Relaxed structures from a DFT study of Na on Zn's site in Zn2SnO4 (P4122)

They can include metastable forms and reference structures, such as a clean host or a free molecule. Learned potentials proposed many of the starting structures, and made any amorphous part.

A periodic cell (NaO64Sn16Zn31, net moment 1 μB), relaxed in HSE06 with forces of up to 0.12 eV/Å left:
112
Lattice="6.133 6.133 -8.6148 6.133 -6.133 -8.6148 -6.133 6.133 -8.6148" pbc="T T T"
Zn 4.754 6.146 -23.697
O 4.56 3.209 -21.636
O 4.556 6.055 -21.585
O 7.72 3.202 -21.46
Zn 6.13 4.755 -21.548
O 2.932 4.555 -19.487
Sn 7.571 3.069 -19.408
O 6.205 4.56 -19.438
O 2.957 1.602 -19.297
O 6.213 1.572 -19.342
O 9.053 1.589 -19.285
O 2.935 7.721 -19.293
Zn 4.572 4.582 -18.321
O 7.664 0.092 -17.263
O 7.665 2.913 -17.327
O 1.674 2.987 -17.346
O 1.573 6.212 -17.281
O 1.587 9.051 -17.324
O 4.608 0.093 -17.198
Sn 3.061 1.473 -17.24
Zn 6.131 1.453 -17.232
Sn 9.202 1.484 -17.222
O 4.561 6.201 -17.183
Sn 3.069 7.571 -17.238
O 10.511 -0.032 -17.145
O 4.597 2.911 -17.136
Zn 1.554 4.584 -16.16
Zn 1.571 10.685 -16.142
O 3.21 1.588 -15.177
O 9.308 1.604 -15.167
O 3.205 7.722 -15.178
Zn 4.745 0.007 -15.056
O 6.054 1.572 -15.121
Sn -1.439 3.064 -15.07
Sn 4.691 3.068 -15.056
Zn -1.388 6.132 -15.079
Zn 4.747 6.133 -15.077
O -0.078 7.709 -15.129
Sn -1.445 9.202 -15.078
O 3.218 -1.578 -14.98
O 9.326 -1.597 -14.977
O -0.116 1.568 -14.995
O 3.207 4.543 -14.986
O -0.073 4.565 -15.03
O 6.058 4.559 -15.024
O -0.072 10.693 -15.045
Zn 1.542 1.554 -13.988
Zn 7.684 1.559 -13.984
Zn 1.551 7.685 -14.014
O 4.544 -2.925 -13.022
O 4.56 -0.073 -12.964
O -1.594 3.22 -13.005
O 4.543 3.201 -13.003
O -1.57 6.061 -12.975
O 4.551 6.051 -12.98
Sn 3.07 -1.444 -12.919
Zn 6.136 -1.387 -12.917
Sn 9.201 -1.438 -12.923
O 1.579 -0.081 -12.868
O 7.701 -0.072 -12.872
Zn -0.004 4.746 -12.93
Sn 3.061 4.688 -12.93
Zn 6.134 4.754 -12.915
O 1.571 6.06 -12.884
O 7.725 -2.913 -12.841
O 1.587 3.208 -12.826
O 7.704 3.21 -12.826
Zn -1.554 1.559 -11.863
Zn -1.553 7.691 -11.863
Zn 4.58 1.552 -11.834
O 2.923 -1.589 -10.862
O -3.195 4.535 -10.871
O 2.913 4.555 -10.868
Sn 7.571 -3.072 -10.775
O 6.205 -1.569 -10.817
Zn 1.383 0 -10.771
Zn 7.519 -0.001 -10.768
Sn 1.436 3.066 -10.772
Sn 7.576 3.069 -10.768
O 0.078 4.569 -10.815
O 6.201 4.559 -10.804
Zn 1.386 6.14 -10.794
O 0.071 1.574 -10.72
O 2.926 1.59 -10.669
O 6.209 1.576 -10.719
Zn 4.578 -1.547 -9.689
Zn 4.56 4.547 -9.709
Zn -1.56 4.566 -9.713
O 1.57 0.069 -8.665
O 1.585 2.936 -8.71
O -4.391 6.103 -8.703
Na 6.131 -4.723 -8.616
O 4.558 0.079 -8.566
Zn -0.002 1.382 -8.616
Sn 3.062 1.437 -8.609
Zn 6.132 1.385 -8.617
O 4.459 -3.143 -8.501
O -1.586 2.936 -8.523
O 4.544 2.918 -8.523
Zn 1.558 -1.549 -7.526
Zn 1.557 4.562 -7.516
O 3.196 1.588 -6.554
O -0.073 1.574 -6.513
Sn -1.438 3.066 -6.462
O 3.199 -1.578 -6.36
O -0.079 4.568 -6.417
Zn 1.551 1.558 -5.368
Sn 3.063 -1.437 -4.308
O 1.575 -0.078 -4.261
Zn -1.544 1.554 -3.246
O 0.111 1.567 -2.238
Zn 1.376 0.013 -2.148

A periodic cell (NaO64Sn16Zn31, charge +1), relaxed in DD-RSH-CAM with forces of up to 0.15 eV/Å left:
112
Lattice="6.133 6.133 -8.6148 6.133 -6.133 -8.6148 -6.133 6.133 -8.6148" pbc="T T T"
O 6.012 4.635 -23.682
Zn 4.786 6.236 -23.462
O 4.535 3.223 -21.654
Sn 3.082 4.696 -21.545
Zn 6.148 4.747 -21.526
O 4.557 6.049 -21.499
O 7.69 3.229 -21.45
O 3.012 4.61 -19.485
Sn 7.513 3.102 -19.397
O 6.209 4.6 -19.426
O 2.839 1.569 -19.283
O 6.169 1.598 -19.335
O 8.932 1.64 -19.345
Sn 1.632 3.194 -19.292
O 2.949 7.7 -19.271
Zn 4.632 4.606 -18.248
O 7.839 0.109 -17.302
Sn 9.235 1.555 -17.322
O 7.704 2.95 -17.346
O 1.72 2.981 -17.323
O 1.582 6.219 -17.289
O 1.59 9.043 -17.345
O 4.626 0.081 -17.176
Sn 3.112 1.404 -17.211
Zn 6.179 1.39 -17.221
O 4.565 6.235 -17.151
Zn 0.01 7.542 -17.23
Sn 3.068 7.58 -17.215
O 4.569 2.907 -17.129
Na 0.137 1.518 -17.016
Zn 1.55 4.616 -16.128
O 9.415 1.509 -15.265
O 3.23 1.566 -15.169
O 3.197 7.731 -15.171
Zn 4.768 -0.018 -15.053
O 6.072 1.561 -15.126
Sn 4.7 3.048 -15.08
Sn -1.456 3.105 -15.057
Zn 4.749 6.121 -15.084
Zn -1.406 6.171 -15.073
O -0.102 7.761 -15.138
Sn -1.451 9.252 -15.099
O 3.224 -1.604 -14.953
O 9.355 -1.529 -14.978
O 3.203 4.51 -14.995
O 6.051 4.54 -15.026
O -0.103 4.594 -15.027
O -0.124 1.627 -14.905
Zn 7.704 1.524 -14.02
Zn 1.581 1.555 -13.952
Zn 1.529 7.694 -14.011
O 4.534 -2.968 -13.008
O -1.619 3.239 -13.011
O 4.526 3.181 -13.038
Sn 3.035 4.657 -12.966
O 4.524 6.003 -13.028
O -1.609 6.067 -12.98
Sn 3.07 -1.459 -12.912
Zn 6.139 -1.443 -12.899
O 1.597 -0.093 -12.859
O 4.58 -0.127 -12.944
O 7.713 -0.11 -12.863
Zn 6.126 4.715 -12.936
Zn -0.024 4.753 -12.915
O 1.57 6.05 -12.895
O 1.572 3.21 -12.818
O 7.756 3.167 -12.845
O 7.737 -2.949 -12.729
Zn 4.584 1.534 -11.856
Zn 4.343 7.612 -11.949
Zn -1.562 7.688 -11.873
Zn -1.527 1.595 -11.82
O 2.918 -1.591 -10.871
O -3.197 4.511 -10.869
O 2.916 4.539 -10.917
O 6.248 4.453 -10.882
O 6.243 -1.673 -10.779
Zn 1.419 0.024 -10.764
Zn 7.532 0.018 -10.771
Sn 7.619 3.011 -10.795
Sn 1.443 3.085 -10.769
O 0.089 4.574 -10.816
Zn 1.374 6.156 -10.792
O 6.227 1.548 -10.729
O 0.1 1.597 -10.705
O 2.936 1.616 -10.661
Zn 4.592 4.451 -9.878
Zn 4.557 -1.513 -9.675
Zn -1.547 4.576 -9.684
O 4.737 6.448 -9.381
O 1.586 0.111 -8.658
O 1.593 2.959 -8.72
O -4.426 6.138 -8.681
O 4.552 0.131 -8.562
Zn 0.007 1.414 -8.605
Sn 3.06 1.48 -8.611
O 4.482 -3.107 -8.48
O -1.59 2.925 -8.5
O 4.525 2.98 -8.529
Zn 1.549 -1.531 -7.543
Zn -4.557 4.564 -7.535
Zn 1.558 4.609 -7.546
O 3.198 1.643 -6.563
O -0.08 1.578 -6.49
Sn -1.441 3.058 -6.454
O -0.064 4.533 -6.387
O 3.177 -1.579 -6.336
Zn 1.55 1.537 -5.364
Sn 3.041 -1.428 -4.29
O 1.538 -0.069 -4.182
Zn 1.359 -0.108 -2.034
O -0.591 0.988 -1.779

A periodic cell (NaO64Sn16Zn31, net moment 1 μB), relaxed in DD-RSH-CAM with forces of up to 0.11 eV/Å left:
112
Lattice="6.133 6.133 -8.6148 6.133 -6.133 -8.6148 -6.133 6.133 -8.6148" pbc="T T T"
Zn 4.746 6.141 -23.717
O 4.538 3.199 -21.64
O 4.55 6.037 -21.58
Zn 6.129 4.744 -21.529
O 7.732 3.198 -21.435
O 2.934 4.54 -19.496
Sn 7.584 3.064 -19.382
O 6.231 4.559 -19.441
O 2.926 1.572 -19.282
O 6.218 1.582 -19.34
O 9.06 1.591 -19.281
O 2.928 7.746 -19.28
Zn 4.596 4.619 -18.332
O 1.676 2.966 -17.362
O 7.685 0.096 -17.279
Sn 3.137 1.565 -17.258
O 7.703 2.922 -17.337
O 1.583 6.223 -17.282
O 1.589 9.041 -17.327
O 4.518 0.115 -17.196
Zn 6.158 1.411 -17.219
Sn 9.201 1.444 -17.221
O 4.562 6.231 -17.183
Sn 3.073 7.575 -17.237
O 10.586 0.016 -17.14
O 4.607 2.977 -17.128
Zn 1.553 4.59 -16.15
Zn 1.55 10.516 -16.018
O 3.197 1.616 -15.212
O 9.314 1.596 -15.166
O 3.197 7.738 -15.187
Zn 4.721 0.009 -15.083
O 6.032 1.578 -15.115
Sn -1.452 3.054 -15.075
Sn 4.695 3.078 -15.061
Zn -1.399 6.122 -15.082
Zn 4.738 6.134 -15.078
O -0.092 7.714 -15.121
Sn -1.47 9.188 -15.071
O 3.206 -1.602 -14.958
O 9.326 -1.607 -14.965
O -0.116 1.572 -15.01
O -0.088 4.55 -15.03
O 3.211 4.541 -14.97
O 6.051 4.559 -15.024
O -0.095 10.666 -15.013
Zn 1.534 1.555 -13.981
Zn 7.683 1.55 -13.994
Zn 1.544 7.669 -13.989
O 4.542 -2.922 -13.034
O 4.55 -0.083 -12.978
O -1.601 3.214 -13.013
O 4.542 3.2 -13.02
O -1.579 6.041 -12.972
O 4.548 6.039 -12.982
Sn 3.072 -1.453 -12.907
Zn 6.133 -1.386 -12.931
Sn 9.199 -1.444 -12.927
O 1.589 -0.094 -12.872
O 7.708 -0.085 -12.867
Zn -0.002 4.73 -12.926
Sn 3.064 4.682 -12.921
Zn 6.128 4.732 -12.931
O 1.576 6.039 -12.872
O 7.73 -2.914 -12.835
O 1.597 3.207 -12.813
O 7.718 3.21 -12.809
Zn -1.545 1.551 -11.861
Zn -1.537 7.678 -11.862
Zn 4.576 7.685 -11.865
Zn 4.583 1.546 -11.839
O 2.927 -1.592 -10.869
O 2.922 4.54 -10.877
O -3.231 4.579 -10.861
Sn 7.575 -3.057 -10.788
O 6.217 -1.572 -10.814
Zn 1.402 0.003 -10.769
Zn 7.526 0.005 -10.77
Sn 1.449 3.069 -10.767
Sn 7.575 3.084 -10.764
O 0.084 4.553 -10.815
O 6.22 4.574 -10.81
Zn 1.392 6.134 -10.763
O 0.09 1.581 -10.721
O 2.93 1.595 -10.663
O 6.225 1.589 -10.718
Zn 4.572 -1.551 -9.677
Zn -1.551 4.593 -9.702
Zn 4.562 4.589 -9.678
Na 6.094 -4.652 -8.651
O 1.582 0.089 -8.664
O 1.591 2.93 -8.719
O 4.552 0.094 -8.566
Zn 0.007 1.399 -8.618
Zn 6.126 1.385 -8.614
Sn 3.068 1.451 -8.614
O -4.402 6.048 -8.649
O 4.438 -3.142 -8.487
O -1.604 2.944 -8.514
O 4.543 2.92 -8.507
Zn 1.565 -1.558 -7.542
Zn 1.556 4.595 -7.543
O 3.196 1.585 -6.566
O -0.094 1.582 -6.517
Sn -1.443 3.069 -6.463
O -0.1 4.568 -6.427
O 3.205 -1.588 -6.348
Zn 1.545 1.565 -5.396
Sn 3.07 -1.455 -4.312
O 1.582 -0.098 -4.311
Zn 1.356 0.041 -2.286
O 0.129 1.582 -2.254

A periodic cell (NaO64Sn16Zn31, charge -1), relaxed in DD-RSH-CAM with forces of up to 0.16 eV/Å left:
112
Lattice="6.133 6.133 -8.6148 6.133 -6.133 -8.6148 -6.133 6.133 -8.6148" pbc="T T T"
Zn 4.757 6.144 -23.724
O 4.548 3.204 -21.648
O 4.553 6.037 -21.582
Zn 6.131 4.741 -21.545
O 7.73 3.201 -21.435
O 2.937 4.555 -19.502
O 6.228 1.583 -19.355
Sn 7.588 3.064 -19.383
O 6.226 4.554 -19.434
O 2.961 1.606 -19.295
O 9.066 1.596 -19.284
O 2.935 7.725 -19.281
Zn 4.578 4.574 -18.311
O 1.692 2.991 -17.361
O 7.681 0.101 -17.284
O 7.699 2.932 -17.34
O 1.579 6.23 -17.279
O 1.591 9.052 -17.338
O 4.582 0.101 -17.179
Zn 6.132 1.418 -17.231
Sn 9.194 1.449 -17.222
Sn 3.069 1.45 -17.241
O 4.554 6.225 -17.185
Sn 3.067 7.586 -17.235
O 10.564 0.007 -17.139
O 4.566 2.932 -17.123
Zn 1.55 4.577 -16.165
Zn 7.686 4.574 -16.151
O 3.197 1.595 -15.179
O 9.305 1.606 -15.167
O 3.201 7.728 -15.185
Zn 4.736 0.005 -15.084
O 6.035 1.583 -15.108
Sn -1.46 3.061 -15.074
Sn 4.673 3.064 -15.08
Zn -1.402 6.127 -15.078
Zn 4.733 6.13 -15.078
O -0.095 7.709 -15.123
Sn -1.454 9.201 -15.077
O 3.209 -1.592 -14.97
O -0.131 1.583 -14.971
O 3.202 4.543 -14.971
O -0.092 4.557 -15.032
O 6.037 4.553 -15.028
O -0.082 10.677 -15.031
Zn 1.54 1.552 -13.987
Zn 7.676 1.553 -13.995
Zn 1.545 7.682 -14
O 4.538 -2.925 -13.037
O 4.556 -0.091 -12.971
O -1.605 3.22 -13.013
O 4.534 3.201 -13.027
O -1.578 6.046 -12.974
O 4.546 6.037 -12.982
Sn 3.07 -1.453 -12.925
Zn 6.138 -1.4 -12.92
Sn 9.201 -1.447 -12.929
O 1.585 -0.096 -12.866
O 7.709 -0.086 -12.874
Zn -0.007 4.733 -12.928
Sn 3.063 4.68 -12.926
Zn 6.133 4.74 -12.918
O 1.576 6.042 -12.877
O 7.735 -2.912 -12.834
O 1.593 3.208 -12.808
O 7.716 3.204 -12.815
Zn -1.546 1.553 -11.865
Zn -1.545 7.686 -11.853
Zn 4.587 1.549 -11.848
O 2.929 -1.591 -10.878
O -3.196 4.524 -10.879
O 2.922 4.54 -10.88
Sn 7.592 -3.074 -10.773
O 6.223 -1.576 -10.815
Zn 1.398 -0.002 -10.769
Zn 7.533 -0.007 -10.769
Sn 1.451 3.067 -10.764
Sn 7.585 3.068 -10.769
O 6.212 4.545 -10.817
O 0.09 4.553 -10.817
Zn 1.394 6.138 -10.763
O 0.092 1.579 -10.722
O 2.931 1.594 -10.663
O 6.226 1.576 -10.724
Zn 4.581 -1.556 -9.683
Zn -1.557 4.604 -9.689
Zn 4.571 4.59 -9.681
O 1.577 0.091 -8.663
O 1.591 2.934 -8.718
O -4.433 6.14 -8.709
Na 6.132 -4.704 -8.615
O 4.551 0.098 -8.569
Zn -0.001 1.397 -8.616
Zn 6.132 1.399 -8.616
Sn 3.063 1.454 -8.613
O 4.438 -3.141 -8.486
O -1.593 2.934 -8.513
O 4.54 2.919 -8.509
Zn -4.574 4.59 -7.552
Zn 1.555 4.605 -7.543
O 3.196 1.592 -6.566
O -0.095 1.58 -6.511
Sn -1.452 3.07 -6.465
O 3.195 4.524 -6.354
O -0.091 4.554 -6.416
O 3.194 -1.579 -6.345
Zn 1.544 1.553 -5.367
Sn 3.062 -1.446 -4.304
O 1.577 -0.096 -4.265
Zn -1.542 1.552 -3.245
O 0.128 1.582 -2.261
Zn 1.373 0.012 -2.124

A periodic cell (NaO64Sn16Zn31, net moment 1 μB), relaxed in DD-RSH-CAM:
112
Lattice="6.133 6.133 -8.6148 6.133 -6.133 -8.6148 -6.133 6.133 -8.6148" pbc="T T T"
Zn 4.766 6.143 -23.726
O 4.541 3.213 -21.648
O 4.558 6.047 -21.593
Zn 6.133 4.749 -21.546
O 7.736 3.197 -21.437
O 2.988 4.592 -19.499
O 6.219 1.588 -19.353
Sn 1.565 3.142 -19.364
Sn 7.576 3.074 -19.386
O 6.23 4.564 -19.437
O 2.925 1.597 -19.285
O 9.048 1.596 -19.286
O 2.932 7.721 -19.284
Zn 4.621 4.593 -18.289
O 1.665 2.969 -17.364
O 7.684 0.104 -17.286
O 7.705 2.926 -17.341
O 1.582 6.221 -17.287
O 1.589 9.048 -17.337
O 10.586 0.023 -17.155
O 4.587 0.1 -17.175
Na 0.03 1.409 -17.152
Sn 3.083 1.443 -17.213
Zn 6.136 1.418 -17.227
Sn 9.199 1.444 -17.22
O 4.559 6.229 -17.173
Sn 3.068 7.582 -17.236
O 4.556 2.932 -17.119
Zn 1.542 4.589 -16.15
Zn 7.681 4.576 -16.155
O 3.201 1.597 -15.169
O 9.303 1.609 -15.171
O 3.202 7.729 -15.183
Zn 4.753 0 -15.07
O 6.035 1.584 -15.106
Sn -1.462 3.062 -15.072
Sn 4.681 3.071 -15.067
Zn -1.406 6.129 -15.079
Zn 4.739 6.129 -15.084
O -0.1 7.708 -15.127
Sn -1.453 9.201 -15.082
O 3.214 -1.59 -14.97
O -0.134 1.585 -14.958
O 3.196 4.537 -14.973
O -0.1 4.557 -15.031
O 6.043 4.557 -15.016
O -0.082 10.678 -15.032
Zn 1.535 1.553 -13.974
Zn 7.675 1.558 -13.995
Zn 1.531 7.681 -14.011
O 4.531 -2.929 -13.041
O 4.565 -0.1 -12.96
O -1.614 3.228 -13.016
O 4.534 3.206 -13.018
O 4.532 6.03 -12.989
O -1.591 6.052 -12.971
Sn 3.065 -1.444 -12.926
Zn 6.139 -1.41 -12.913
Sn 9.21 -1.426 -12.946
O 1.586 -0.094 -12.864
O 7.706 -0.091 -12.869
Zn -0.014 4.735 -12.923
Sn 3.047 4.669 -12.927
Zn 6.125 4.74 -12.899
O 1.575 6.047 -12.879
O 7.744 -2.929 -12.791
O 1.584 3.207 -12.81
O 7.708 3.217 -12.813
Zn 4.376 7.679 -11.986
Zn -1.54 1.56 -11.868
Zn -1.539 7.691 -11.865
Zn 4.575 1.547 -11.846
O 2.935 -1.598 -10.878
O -3.184 4.514 -10.874
O 2.921 4.54 -10.879
O 6.245 -1.611 -10.798
Zn 1.4 0.006 -10.77
Zn 7.528 0.02 -10.777
Sn 1.446 3.072 -10.765
Sn 7.582 3.05 -10.77
O 0.085 4.555 -10.818
O 6.231 4.551 -10.801
Zn 1.378 6.131 -10.762
O 0.089 1.582 -10.721
O 2.925 1.594 -10.663
O 6.216 1.574 -10.725
Zn -4.625 6.039 -10.687
Zn 4.573 -1.554 -9.674
Zn -1.539 4.594 -9.68
Zn 4.567 4.585 -9.681
O 1.577 0.09 -8.663
O 1.59 2.931 -8.717
O -4.429 6.145 -8.699
O 4.55 0.093 -8.569
Zn 0.004 1.4 -8.616
Sn 3.063 1.45 -8.614
Zn 6.13 1.392 -8.613
O 4.468 -3.166 -8.499
O -1.591 2.931 -8.515
O 4.539 2.917 -8.511
Zn 1.553 4.601 -7.551
Zn -4.57 4.573 -7.541
O 3.195 1.592 -6.563
O -0.09 1.581 -6.5
Sn -1.448 3.072 -6.476
O -0.08 4.549 -6.403
O 3.191 4.527 -6.359
O 3.186 -1.577 -6.347
Zn 1.553 1.551 -5.379
Sn 3.056 -1.442 -4.308
O 1.566 -0.064 -4.198
O 0.076 1.572 -2.349

A periodic cell (NaO64Sn16Zn31, net moment 1 μB), relaxed in HSE06 with forces of up to 0.10 eV/Å left:
112
Lattice="6.133 6.133 -8.6148 6.133 -6.133 -8.6148 -6.133 6.133 -8.6148" pbc="T T T"
Zn 4.761 6.141 -23.721
O 4.547 3.199 -21.63
O 4.559 6.056 -21.585
Zn 6.13 4.757 -21.531
O 7.723 3.199 -21.446
O 2.934 4.551 -19.488
Sn 7.574 3.062 -19.384
O 6.212 4.561 -19.442
O 2.92 1.565 -19.291
O 6.199 1.574 -19.338
O 9.06 1.582 -19.293
O 2.93 7.74 -19.291
Zn 4.586 4.603 -18.327
O 1.661 2.97 -17.352
O 7.674 0.081 -17.282
O 7.693 2.918 -17.326
O 1.579 6.208 -17.285
O 1.58 9.046 -17.321
O 4.523 0.089 -17.193
Zn 6.149 1.4 -17.219
Sn 9.203 1.433 -17.223
Sn 3.121 1.546 -17.25
O 4.566 6.211 -17.182
Sn 3.073 7.569 -17.237
O 10.594 -0.004 -17.139
O 4.602 2.965 -17.136
Zn 1.558 4.585 -16.152
Zn 1.561 10.545 -16.042
O 3.196 1.601 -15.192
O 9.316 1.588 -15.158
O 3.199 7.729 -15.176
Zn 4.732 0.008 -15.079
O 6.047 1.572 -15.118
Sn -1.441 3.052 -15.077
Sn 4.699 3.076 -15.064
Zn -1.386 6.121 -15.081
Zn 4.75 6.133 -15.077
O -0.075 7.708 -15.122
Sn -1.459 9.189 -15.073
O 3.208 -1.589 -14.969
O 9.329 -1.599 -14.977
O -0.093 1.563 -15.014
O -0.071 4.554 -15.03
O 3.208 4.551 -14.981
O 6.068 4.561 -15.026
O -0.073 10.677 -15.017
Zn 1.544 1.558 -13.977
Zn 7.687 1.558 -13.996
Zn 1.551 7.679 -13.992
O 4.552 -2.921 -13.022
O 4.556 -0.067 -12.976
O -1.594 3.215 -13.002
O 4.547 3.202 -13.01
O -1.575 6.058 -12.971
O 4.554 6.055 -12.983
Sn 3.073 -1.445 -12.905
Zn 6.134 -1.373 -12.931
Sn 9.201 -1.432 -12.929
O 1.585 -0.08 -12.869
O 7.703 -0.065 -12.867
Zn -0.002 4.743 -12.928
Sn 3.062 4.692 -12.921
Zn 6.127 4.74 -12.933
O 1.569 6.058 -12.873
O 7.723 -2.911 -12.846
O 1.588 3.209 -12.822
O 7.712 3.21 -12.821
Zn -1.55 1.555 -11.86
Zn -1.548 7.685 -11.859
Zn 4.569 7.691 -11.865
Zn 4.577 1.554 -11.84
O 2.926 -1.586 -10.856
O 2.921 4.548 -10.866
Sn 7.564 -3.053 -10.787
O 6.198 -1.561 -10.816
Zn 1.389 0 -10.768
Zn 7.513 0.008 -10.772
Sn 1.439 3.069 -10.766
Sn 7.565 3.082 -10.766
O -3.232 4.589 -10.844
O 0.067 4.559 -10.818
O 6.205 4.58 -10.811
Zn 1.381 6.134 -10.766
O 0.074 1.574 -10.72
O 2.929 1.586 -10.673
O 6.205 1.585 -10.716
Zn 4.568 -1.559 -9.676
Zn -1.555 4.581 -9.7
Zn 4.56 4.58 -9.68
Na 6.109 -4.682 -8.651
O 1.577 0.071 -8.665
O 1.584 2.93 -8.707
O 4.56 0.077 -8.564
Zn 0.007 1.386 -8.617
Sn 3.068 1.441 -8.613
Zn 6.128 1.374 -8.613
O -4.402 6.054 -8.64
O 4.455 -3.151 -8.499
O -1.595 2.941 -8.523
O 4.552 2.919 -8.518
Zn 1.571 -1.565 -7.543
Zn 1.562 4.59 -7.543
O 3.197 1.576 -6.554
O -0.076 1.575 -6.518
Sn -1.434 3.068 -6.463
O 3.206 -1.583 -6.36
O -0.082 4.573 -6.426
Zn 1.551 1.572 -5.392
Sn 3.068 -1.444 -4.313
O 1.576 -0.081 -4.307
Zn 1.344 0.045 -2.276
O 0.11 1.581 -2.252

A periodic cell (NaO64Sn16Zn31, charge +1, net moment 2 μB), relaxed in DD-RSH-CAM:
112
Lattice="6.133 6.133 -8.6148 6.133 -6.133 -8.6148 -6.133 6.133 -8.6148" pbc="T T T"
O 6.029 4.57 -23.634
Zn 4.767 6.183 -23.539
O 4.534 3.203 -21.645
Zn 6.134 4.73 -21.512
O 4.549 6.035 -21.526
O 7.723 3.201 -21.438
O 2.927 4.531 -19.489
Sn 7.565 3.077 -19.395
O 6.22 4.564 -19.442
O 2.913 1.559 -19.282
O 6.221 1.576 -19.336
O 9.062 1.612 -19.252
O 2.932 7.745 -19.276
Zn 4.588 4.618 -18.321
O 1.679 2.963 -17.361
O 7.737 0.11 -17.265
Sn 3.138 1.554 -17.255
O 7.661 2.972 -17.333
O 1.584 6.226 -17.286
O 1.587 9.049 -17.332
O 4.534 0.112 -17.197
Zn 6.135 1.402 -17.229
Sn 9.125 1.557 -17.203
O 4.558 6.233 -17.181
Sn 3.072 7.581 -17.231
O 4.599 2.967 -17.129
Zn 1.563 4.593 -16.16
Zn 1.556 10.516 -16.014
O 3.205 1.61 -15.208
O 9.354 1.56 -15.178
O 3.197 7.738 -15.184
Zn 4.725 0.007 -15.08
O 6.044 1.579 -15.126
Sn -1.433 3.07 -15.062
Sn 4.7 3.075 -15.066
Zn -1.391 6.136 -15.08
Zn 4.734 6.14 -15.077
O -0.089 7.731 -15.127
Sn -1.461 9.209 -15.075
O 3.208 -1.599 -14.956
O 9.363 -1.547 -14.983
O -0.11 1.569 -15.015
O 3.212 4.54 -14.98
O -0.08 4.558 -15.034
O 6.046 4.566 -15.022
Zn 7.676 1.543 -13.987
Zn 1.556 1.554 -13.973
Zn 1.547 7.67 -13.995
O 4.542 -2.921 -13.03
O 4.552 -0.086 -12.979
O -1.597 3.213 -13.011
O 4.541 3.202 -13.022
Zn 6.131 4.728 -12.951
O -1.578 6.043 -12.979
O 4.547 6.037 -12.976
Sn 3.073 -1.451 -12.908
Sn 9.194 -1.454 -12.915
Zn 6.131 -1.389 -12.93
O 1.587 -0.096 -12.869
O 7.711 -0.088 -12.868
Sn -3.06 4.681 -12.929
Zn 0.003 4.744 -12.918
Sn 3.06 4.682 -12.939
O 1.581 6.047 -12.867
O 7.728 -2.92 -12.836
O 1.591 3.211 -12.818
O 7.731 3.205 -12.819
Zn 4.587 1.538 -11.852
Zn -1.542 7.675 -11.862
Zn -1.544 1.566 -11.827
O 2.921 -1.592 -10.869
O 2.927 4.533 -10.89
O -3.231 4.587 -10.862
Sn 7.567 -3.061 -10.784
O 6.212 -1.574 -10.812
Zn 1.398 0.006 -10.768
Zn 7.523 0.003 -10.767
Sn 1.444 3.071 -10.771
Sn 7.594 3.077 -10.772
O 0.095 4.567 -10.808
O 6.238 4.572 -10.826
Zn 1.41 6.139 -10.766
O 0.094 1.585 -10.714
O 2.936 1.605 -10.663
O 6.223 1.599 -10.72
Zn 4.579 4.381 -9.833
Zn 4.568 -1.538 -9.689
Zn -1.547 4.59 -9.698
O 1.576 0.101 -8.665
O 1.603 2.945 -8.72
Na 6.131 -4.622 -8.615
O 4.55 0.092 -8.561
Zn 0 1.407 -8.616
Sn 3.063 1.449 -8.615
Zn 6.133 1.377 -8.616
O -4.421 6.069 -8.607
O 4.414 6.063 -8.612
O 4.452 -3.167 -8.486
O -1.602 2.945 -8.512
O 4.547 2.916 -8.515
Zn 1.547 -1.512 -7.524
Zn 1.548 4.589 -7.532
O 3.201 1.61 -6.57
O -0.094 1.585 -6.52
Sn -1.445 3.07 -6.461
O 3.208 -1.601 -6.355
O -0.095 4.566 -6.423
Zn 1.544 1.566 -5.405
O 1.583 -0.099 -4.324
Zn -1.557 1.556 -3.26
Zn 1.367 0.053 -2.315
O 0.109 1.571 -2.216
